harmonic transition-state theory on RPBE//rev-vdW-DF2 predicts that the reaction SiHF3* → SiHF2* + F* on Pt(111) (remark: it probably has a faster way to split; DFT didn't follow the whole path) has a log10 of the backward rate constant in s⁻¹ (300 °C, per site at unit coverages) of 11.0 and a log10 of the reaction probability per collision from the gas (300 °C) of -17.9.
r2SCAN meta-GGA predicts that Co on the Mo site at the coincidence interface between tetragonal MoSi₂(110) and Ti-terminated TiN(111) (one solute per 0.71 nm² of interface, lattice-matched at 4:9 surface cells with a 0.1° twist, mismatch strain of 0.9% and 0.6% taken up by TiN) (remark: this method missed its lab check; an idealized interface, with no sites tried inside the TiN; the conductor would break within itself first) has a Rice-Wang change in the work of separation per solute atom (negative if embrittling) (solute on the MoSi2 fracture surface) of -0.54 eV and a change in the work of separation per area (solute on the MoSi2 fracture surface) of -0.12 J/m².
PBEsol on r2SCAN geometries predicts that a chromium atom occupying a molybdenum lattice site in molybdenum phosphide (P6̄m2, hexagonal) (rich limits from the elemental reference phases or the onset of spontaneous vacancy formation, neglecting secondary compound phases) (remark: not checked against measurements) has a solution energy (Mo-rich, Cr from bulk Cr) of 0.55 eV and a solution energy (P-rich, Cr from bulk Cr) of -0.97 eV.
PBEsol ΔSCF on r2SCAN geometries gives an oxygen–cadmium defect pair (O_P–Cd_Ga) in zinc-blende gallium phosphide (F4̄3m, cubic) (charge 0, atom: O with 3 Ga at 2.06 Å and 1 Cd at 2.59 Å, part of the defect) (remark: such values missed their lab check; one k-point can split like atoms by about 0.3 eV) a core-level O 1s binding-energy shift (relative to O on P's site at charge +1) of -0.11 eV.
RPBE on rescaled rev-vdW-DF2 geometries predicts that S adsorbed on Al-terminated Al₃Ti(110) (sulfur coverage of 1.4 nm⁻², most stable position) (remark: the same calculation in rev-vdW-DF2 missed its lab check on pure metals) has an adsorption energy (S taken from gaseous H2S minus H2, negative if exothermic) of -1.69 eV.
r2SCAN meta-GGA gives an In atom (bonded to 5 O; 2.69 Å from the defect) at interstitial H (charge -1; as a hydroxyl; nearest metals Zn at 2.3 Å, Zn at 2.6 Å, In at 2.7 Å, In at 2.7 Å and In at 3.0 Å) in amorphous In-Zn oxide (In:Zn = 5:1) (remark: such values missed their lab check, which had only other elements; a learned potential made the glass; it may ionize in a larger cell; metals trap two of the electrons, and in HSE06 such forms are almost never as stable as charge +1; includes a lasting rearrangement of the glass) a quadrupole coupling C_Q of ¹¹⁵In of 266 MHz and a field-gradient asymmetry η of 0.58.
r2SCAN ΔSCF on HSE06 geometries predicts that a Si atom (bonded to 4 Si at 2.36 to 2.39 Å; 5.6 Å from the defect's centre; 1.8 Å into the Si from the Si/SiO2 interface at the channel's upper face) at interstitial H (charge -1; 1.4 Å into the amorphous SiO2 from the Si/SiO2 interface at the channel's upper face) in a stack of Si(001)/SiO₂/HfO₂ stack (remark: atoms' shifts narrowly missed their lab check; one small model of the interface; the frozen core made Si's shifts 12% too large in test molecules) has a core-level Si 2p binding-energy shift (relative to the mean line inside the Si without the defect) of -0.35 eV.
r2SCAN+rVV10 predicts that a 3-atom W cluster on the bare NiAl(110) surface (lowest-energy structure found, unreacted with the surface) (remark: this method missed its lab check) has a binding energy per atom against isolated adatoms (positive if bound) of 1.46 eV, an energy to detach one atom as an isolated adatom of 2.77 eV, an energy per atom relative to the bulk metal of 2.68 eV and a binding energy per atom against free atoms (positive if bound) of 5.67 eV.
a mean-field microkinetic model on rev-vdW-DF2 (worse than guessing on published processes) predicts that thermal ALD of RuAl on Al/Ru-terminated RuAl(110) from Ru(C6H6)(chd), then AlH3(N(CH3)3) (doses: 10 Pa for 2 s then 100 Pa for 10 s, with 5 s purges, chd: 1,3-cyclohexadiene) (remark: this model missed its lab check; the model has no sink for the precursor's carbon, so any that stays limits growth; the cycles deposit an excess of the co-reactant's metal, with solid C favoured; the co-reactant alone keeps depositing its own metal) has a net Al growth per cycle (300 °C) of 1.2e+07 atoms/nm², a net Ru growth per cycle (300 °C) of 0.00 atoms/nm², a net Al growth per cycle (400 °C) of 1.1e+07 atoms/nm² and a net Ru growth per cycle (400 °C) of 0.00 atoms/nm².
DD-PBE0 on r2SCAN geometries gives an excess Hf atom in non-crystalline Si₃N₄ (charge state 0, averaged over cells) (remark: not checked against measurements; a learned potential made the glass; the guest binds to a flaw of the glass in some cells; a lower path may be missing) a barrier to migrate 10 Å from its lowest site of 5.82 eV.
DFT (PBEsol) gives the band of the Si-O stretch of OH bonded to Si (mixed with the motion of the slab's own bonds; the lower in wavenumber of 2 such; 2 modes per cell) at the reacting site after the step O-H* + SiMe2(NMe2)2 → O-SiMe2(NMe2)* + HNMe2 on OH-terminated α-cristobalite SiO₂(101) with 4.9 single Si-OH groups per nm² (1.6 nm² per periodic cell) (remark: not checked against measurements; the product may have lower forms; rough, from few k-points) an infrared intensity (per cell, summed over both in-plane directions) of 270 km/mol.
optB88-vdW//rev-vdW-DF2 gives the reaction Ir(cyclo[CCHCHCHCH])* → Ir* + cyclo[CCHCHCHCH]* on Si-terminated IrSi(011) (axes b < a < c) precovered with 15.3 Si per nm² (1.57 nm² cell) (remark: the same calculation in rev-vdW-DF2 missed its lab check on clean surfaces' barriers; the surface itself rearranges; an adsorbed state may be short-lived; the saddle has no imaginary mode on a rigid slab; the layer is metastable) a reverse activation barrier from the separately adsorbed products of 1.60 eV.
TASK gives interstitial O atom in the vicinity of the a-Al₂O₃/a-InGaZnO₄ interface (0.5 Å into amorphous InGaZnO₄ from interface 2, bonded to 1 O + 1 Zn at charge +2 and to 1 Al + 2 In + 1 Zn at charge -2) (remark: one site in one model; the glass itself may hold the carrier; includes a wider rearrangement of the stack; not converged with the cell's size; its depth differs with its charge; the same calculation in HSE06 missed its lab check) a transition level above valence band of amorphous InGaZnO4 (+1/-2) of 0.49 eV.
DD-RSH-CAM predicts that an arsenic atom occupying an oxygen lattice site in monoclinic hafnium oxide (P2₁/c, monoclinic) (Wyckoff position 4e, coordinated by 3 Hf and 1 O at an average distance of 2.19 Å) (remark: a further charge may be stable; this method missed its lab check) has a highest stable charge of 7 e and a lowest stable charge of -3 e.
r2SCAN meta-GGA predicts that a pair of substitutional manganese (replacing copper) and interstitial nitrogen atoms in copper dialuminide (I4/mcm, tetragonal) (θ structure, 96-site cell, d = 5.69 Å, no host atom neighbouring both, N with 4 Al neighbours) has a change in the relaxation volume on pairing of 0.3 Å³, a largest displacement of a host atom of 0.17 Å, a Bader charge of Mn of -1.88 e, a shortest Mn-Cu distance of 2.41 Å, a displacement of Mn off the lattice site of 0.03 Å and a Bader charge of N of -2.41 e.
transition-state theory on r2SCAN+rVV10 gives a single Co adatom on Ta(110) with 0.25 ML Pt substituted into the top layer (remark: not checked against measurements; a lower route may have been missed; the added element's arrangement is assumed) a rate per path of hopping in the easiest direction (25 °C) of 0.044 s⁻¹, a rate per path of hopping in the easiest direction (100 °C) of 30 s⁻¹, a rate per path of hopping in the easiest direction (250 °C) of 51000 s⁻¹ and a rate per path of hopping in the easiest direction (400 °C) of 3.1e+06 s⁻¹.
HSE06 on r2SCAN geometries gives an O atom (bonded to 2 In and 1 Ga; 2.49 Å from the defect) at interstitial H (charge -1; as H on metal; nearest metals In at 1.7 Å, Ga at 2.6 Å, In at 2.8 Å, In at 3.0 Å and In at 3.4 Å) in amorphous In-Ga-O with In:Ga = 2:1 (remark: such values missed their lab check; a learned potential made the glass; usually not the lowest form at this charge; includes a lasting rearrangement of the glass) a quadrupole coupling C_Q of ¹⁷O of 6.52 MHz.
LAK on r2SCAN geometries predicts that 4H-SiC (P63mc) with Ti on 1.56% of the C sites (7.6×10²⁰ cm⁻³) (periodic array of neutral dopants, site beside 4 Si (quasi-cubic), at the undoped r2SCAN lattice, site symmetry m, no spin-orbit coupling) (remark: not checked against measurements) has a theoretical mean energy of the second-lowest Ti d level in the gap (above the valence band edge) of 1.91 eV, a theoretical bottom of the second-lowest Ti d level in the gap (above the valence band edge) of 1.80 eV, a theoretical top of the second-lowest Ti d level in the gap (above the valence band edge) of 1.98 eV, a filling of the second-lowest Ti d level in the gap of 100 % and a share on Ti of the second-lowest Ti d level in the gap of 48 %.
G0W0@ωB97X-D3(BJ)//ωB97X-D3(BJ) predicts that gaseous PbS (name: lead monosulfide) has a binding energy of occupied level 1 (counted from the highest, with levels of like energy grouped) of 9.1 eV.
r2SCAN meta-GGA gives an O atom (bonded to 2 In and 2 Zn; 3.43 Å from the defect) at an O vacancy holding one H (charge -1; as H on metal; the missing O was bonded to 1 In and 2 Zn; nearest metals Zn at 1.6 Å, Zn at 1.8 Å, In at 1.8 Å, In at 2.8 Å and Zn at 2.8 Å) in amorphous In-Ga-Zn-O (In:Ga:Zn = 1:1:4) (remark: not checked against measurements; a learned potential made the glass; metals trap two of the electrons, and in HSE06 such forms are almost never as stable as charge +1; without the cell's charged background, about 0.2 eV higher per unit of positive charge; with the core hole its sign may differ) an initial-state O 1s binding-energy shift (relative to its element's mean in the defect-free film) of -0.38 eV and an initial-state O 1s binding-energy shift (relative to the same atom without the defect) of -0.03 eV.
r2SCAN meta-GGA predicts that (O₂)_i in amorphous In–Ga–Zn–O (In:Ga:Zn = 2:1:3) (mean over sites beside voids) (remark: a learned potential made the glass; not checked against measurements, and a related check on crystals missed) has an effective correlation energy U of -0.01 eV.
r2SCAN meta-GGA predicts that a pair of substitutional Co and Mn atoms on the Cu sublattice of copper (Fm3̄m, cubic) (supercell of 108 sites, pair 3.57 Å apart on sites 3.57 Å apart with 4 host neighbours in common, moments aligned parallel) (remark: a lower filling of the d orbitals may be missing) has a magnetic moment of Co of 1.87 μB and a magnetic moment of Mn of 3.93 μB.
transition-state theory with Eckart tunneling on PBE0-D3(BJ)//ωB97X-D3(BJ) gives the protolytic elimination of HCl from ZrCl₃I + HI to form ZrCl₂I₂ in the gas phase (remark: the same calculation in ωB97M-V missed its lab check on rates) a log10 of the rate constant in cm³ molecule⁻¹ s⁻¹ (100 °C, high-pressure limit) of -16.5, a log10 of the rate constant in cm³ molecule⁻¹ s⁻¹ (200 °C, high-pressure limit) of -15.7, a log10 of the rate constant in cm³ molecule⁻¹ s⁻¹ (300 °C, high-pressure limit) of -15.2 and a log10 of the rate constant in cm³ molecule⁻¹ s⁻¹ (400 °C, high-pressure limit) of -14.8.
DFT-LDA gives polar Pca2₁ ZrO₂ with cation-site fractions of 6.25% Zn and 6.25% Mo (cell and ions relaxed to zero stress, single Zr₂₈Zn₂Mo₂O₆₄ SQS cell) (remark: not checked against measurements) a Hill bulk modulus of 205 GPa and a Hill shear modulus of 96 GPa.
PBEsol ΔSCF on r2SCAN geometries gives a titanium–nitrogen defect pair (Ti_Si–N_C) in 4H-silicon carbide (P6₃mc, hexagonal) (4H polytype, charge +1, on the C site with 4 Si at 1.88 to 1.90 Å and the Si site with 4 C at 1.88 to 1.89 Å, atom: Ti with 3 C at 1.98 to 2.01 Å and 1 N at 2.03 Å, part of the defect) (remark: such values missed their lab check, which had only other elements) a core-level Ti 2p binding-energy shift (relative to Ti on Si's site at charge 0) of 0.81 eV.
RPBE//rev-vdW-DF2 gives the reaction AlH3(N(CH3)3)* → AlH3* + N(CH3)3* on Al-terminated D023-ZrAl3(110) (remark: this method puts whole depositions too far uphill) a reaction energy (each species adsorbed separately) of -0.22 eV.
r2SCAN meta-GGA gives an O atom (bonded to 3 In; 3.84 Å from the defect) at interstitial H (charge -1; as H on metal; nearest metals In at 1.8 Å, In at 1.9 Å, In at 2.7 Å, In at 3.0 Å and Zn at 3.2 Å) in amorphous In-Ga-Zn oxide (In:Ga:Zn = 3:2:1) (remark: such values missed their lab check; a learned potential made the glass; usually not the lowest form at this charge) a quadrupole coupling C_Q of ¹⁷O of 5.85 MHz and a field-gradient asymmetry η of 0.13.
HSE06 hybrid DFT gives a silicon–gallium defect pair (Si_Al–Ga_Al) in wurtzite aluminum nitride (most favourable atomic arrangement for each defect charge) (remark: not checked against measurements) a change in formation energy at a hydrostatic volume change of -1.5% (charge +1, Fermi level at the valence band top) of -27 meV, a change in formation energy at a hydrostatic volume change of +1.5% (charge +1, Fermi level at the valence band top) of 28 meV, a change in formation energy at -2% biaxial strain in the (001) plane (charge +1, Fermi level at the valence band top) of -265 meV, a change in formation energy at +2% biaxial strain in the (001) plane (charge +1, Fermi level at the valence band top) of 278 meV, a change in formation energy at -1% strain under uniaxial stress along [100] in the most favourable orientation (charge +1, Fermi level at the valence band top) of -53 meV and a change in formation energy at +1% strain under uniaxial stress along [100] in the most favourable orientation (charge +1, Fermi level at the valence band top) of 50 meV.
HSEsol gives Cd on Ga's site next to Si on Ga's site in wurtzite GaN (P63mc) (in its lowest form at each charge) (remark: not checked against measurements) a relaxation volume (charge 0) of 2.6 Å³, a slope of the formation energy with tensile biaxial strain in the (001) plane (charge 0) of -62 meV/%, a slope of the formation energy with tensile strain under uniaxial stress along [100] (charge 0, minimum over orientations) of -35 meV/% and a slope of the formation energy with tensile strain under uniaxial stress along [100] (charge 0, maximum over orientations) of -12 meV/%.
PBEsol ΔSCF on r2SCAN+rVV10 geometries gives a surface O atom (bonded to Zn, and to Si of the adsorbate; accepting an H bond from O; 0.6 Å above the adsorbate-free surface's top heavy atom) beside reacted SiH4 (split into SiH3 (on O) and H (on Zn)) on hydroxyl-covered wurtzite-type ZnO(0001) bearing 5.6 bridge-bonded OH groups per square nanometer (adsorbed at a surface density of 0.92 × 10¹⁴ per cm²) (remark: its lab check passed, but had no case like this; the slab has an unscreened polarization field; the slab's own field lowers the top's lines by roughly 0.2 eV against the substrate's; other products may be lower) a core-level O 1s binding energy (from the vacuum level of the adsorbate-free surface, calibrated to one measured line) of 533.69 eV and a core-level O 1s binding-energy shift (relative to the substrate's own line) of 0.16 eV.
r2SCAN on HSE06 geometries gives an iron atom occupying a hafnium lattice site in HZO (Pc, monoclinic) (polar orthorhombic phase, Hf and Zr in alternate (001) planes, charge +1, spin 5/2, about C1 symmetry, nucleus: O with 1 Fe at 2.16 Å, 1 Hf at 2.29 Å and 1 Zr at 2.33 Å, 2.16 Å from the atom with the most spin) (remark: a lower, rearranged state exists; in a test radical the isotropic part was over 25% off the all-electron value) an isotropic ¹⁷O hyperfine coupling a of -30.0 MHz and an axial ¹⁷O hyperfine coupling b (A∥ = a + 2b) of -22.0 MHz.
rev-vdW-DF2//r2SCAN+rVV10 predicts that the etch step (*N)2(*NH)Si(OH) + HF(g) + H2O(g) → (*N)2(*NH)SiF + H2O(g) + H2O(g) (HF replacing OH, with H2O as the proton's relay) on β-Si3N4(0001) with 6.0 OH and 6.0 NH per nm² (1.50 nm² cell) (remark: not checked against measurements; the surface is metastable, as it has a lower form) has a co-adsorption energy of both molecules before reaction (negative if bound) of -1.18 eV and a reaction energy (from the separated reactants to the separated products) of -0.28 eV.